Simulation summary

| Formula | Case | Functional | C_Q(⁹¹Zr) [MHz] | ∫(ρ↑ − ρ↓) dV over the atom's Voronoi cell [electrons] |
|---|---|---|---|---|
| monoclinic zirconium dioxide | defect pair of the O self-interstitial and the O self-interstitial, charge +1, spin 1/2, about C1 symmetry, nucleus: Zr with 8 O at 2.05 to 2.83 Å, 2.83 Å from the atom with the most spin | PBEsol on HSE06 geometries | -34.8 | 0.002 |